Computed values

Formula  Case  Functional  Remark  ⁶⁷Zn quadrupole coupling C_Q (eQV_zz/h) [MHz]
amorphous InGaZnO4  Zn atom (bonded to 4 O at 1.88 to 2.20 Å), defect-free, quenched sample 5  HSE06 on r²SCAN geometries  such values missed their lab check; a learned potential made the glass  33.7